DFT results

Al1 N1, Li substituting for Al, charge -1, spin 1/2, about C3v symmetry, nucleus: Al with 4 N at 1.87 to 1.91 Å, 1.89 Å from the atom with the most spin, mean of 3 alike | HSE06 | aluminum-27 nuclear quadrupole coupling eQV_zz/h: 5.51 MHz | quadrupole asymmetry parameter: 0.36 | spin density integrated over the atom's Voronoi cell: -0.003 electrons | spin-up minus spin-down s occupation in the atom's PAW sphere: -0.003 electrons | l = 1 component of the spin population in the atom's PAW sphere: -0.005 electrons | integrated d spin density inside the atomic PAW sphere: 0.003 electrons